Formula & Space group & Case & Method & Remark & Result \\
\hline
Cu1 Ni1 Ti1 & I4mm, No. 107 & (103) facet & the study of adsorption in HSE06+D4 (starting from r2SCAN's structures) & on one of two sides that nearly tie & HSE06+D4 adsorption energy of oxygen -3.13 eV; ΔE_N* − ΔE_O* at the HSE06-D4 level 0.357 eV \\
Ge1 In1 Te1 & R$\bar{3}$m, No. 166 & (0001) facet & the study of adsorption in HSE06+D4 (starting from r2SCAN+rVV10's structures) & - & HSE06+D4 adsorption energy of oxygen 2.56 eV; HSE06+D4 adsorption energy of sulfur 1.59 eV; ΔE_O* − ΔE_S* at the HSE06-D4 level 0.971 eV \\
chalcopyrite CdGeP2 & I-42d & (110) surface & the study of adsorption in HSE06+D4 (starting from r2SCAN's structures) & - & HSE06+D4 adsorption energy of oxygen 0.51 eV; HSE06+D4 adsorption energy of sulfur -0.29 eV; ΔE_O* − ΔE_S* at the HSE06-D4 level 0.802 eV \\
Hf1 Ni2 Rh1 & P4/mmm, No. 123 & (111) facet & the study of adsorption in HSE06+D4 (starting from r2SCAN's structures) & - & HSE06+D4 adsorption energy of oxygen -0.91 eV; HSE06+D4 adsorption energy of nitrogen 0.11 eV; ΔE_N* − ΔE_O* at the HSE06-D4 level 1.02 eV \\
Zn2TeS & I-42d & (110) surface & the study of adsorption in HSE06+D4 (starting from r2SCAN+rVV10's structures) & - & HSE06+D4 adsorption energy of oxygen 1.95 eV; HSE06+D4 adsorption energy of sulfur 0.39 eV; ΔE_O* − ΔE_S* at the HSE06-D4 level 1.565 eV \\
Ge2 Nb1 Ti2 & P4/mbm, No. 127 & (211) facet & the study of adsorption in HSE06+D4 (starting from r2SCAN's structures) & - & HSE06+D4 adsorption energy of oxygen -3.02 eV \\
As2 La1 P3 & P2$_1$/m, No. 11 & (100) facet & the study of adsorption in HSE06+D4 (starting from r2SCAN+rVV10's structures) & - & HSE06+D4 adsorption energy of oxygen -0.26 eV; HSE06+D4 adsorption energy of sulfur -0.83 eV; ΔE_O* − ΔE_S* at the HSE06-D4 level 0.574 eV \\
Co1 Ge2 Hf2 & C2/m, No. 12 & (010) facet & the study of adsorption in HSE06+D4 (starting from r2SCAN's structures) & - & HSE06+D4 adsorption energy of oxygen -3.491 eV \\
Ge1 Ta2 & I4/mcm, No. 140 & (112) facet & the study of adsorption in HSE06+D4 (starting from r2SCAN's structures) & - & HSE06+D4 adsorption energy of oxygen -2.71 eV \\
Ba1 Ir1 Zn2 & Cmcm, No. 63 & (010) facet & the study of adsorption in HSE06+D4 (starting from r2SCAN's structures) & - & HSE06+D4 adsorption energy of oxygen -0.91 eV; HSE06+D4 adsorption energy of carbon 3.19 eV; ΔE_C* − ΔE_O* at the HSE06-D4 level 4.10 eV \\
W4Mo5 & I4/mmm & (110) surface & the study of adsorption in HSE06+D4 (starting from r2SCAN's structures) & - & HSE06+D4 adsorption energy of oxygen -1.90 eV; HSE06+D4 adsorption energy of nitrogen -2.31 eV; ΔE_N* − ΔE_O* at the HSE06-D4 level -0.41 eV \\
Cu1 Ge3 Y3 & C2/m, No. 12 & (20$\bar{1}$) facet & the study of adsorption in HSE06+D4 (starting from r2SCAN's structures) & - & HSE06+D4 adsorption energy of oxygen -1.82 eV \\
N5 Ti8 & P$\bar{4}$m2, No. 115 & (001) facet & the study of adsorption in HSE06+D4 (starting from r2SCAN's structures) & - & HSE06+D4 adsorption energy of oxygen -3.19 eV \\
HfZr2N3 & P-3m1 & (10-12) surface & the study of adsorption in HSE06+D4 (starting from r2SCAN's structures) & - & HSE06+D4 adsorption energy of oxygen -1.14 eV \\
Ca1 Ir1 Sn1 & Pnma, No. 62 & (101) facet & the study of adsorption in HSE06+D4 (starting from r2SCAN's structures) & - & HSE06+D4 adsorption energy of oxygen -0.52 eV; HSE06+D4 adsorption energy of carbon 1.41 eV; ΔE_C* − ΔE_O* at the HSE06-D4 level 1.93 eV \\
ordered Mg$_{0.25}$Zn$_{0.75}$Te & I$\bar{4}$2m, No. 121 & (102) facet & the study of adsorption in HSE06+D4 (starting from r2SCAN+rVV10's structures) & - & HSE06+D4 adsorption energy of oxygen 1.51 eV; HSE06+D4 adsorption energy of sulfur 0.26 eV; ΔE_O* − ΔE_S* at the HSE06-D4 level 1.249 eV \\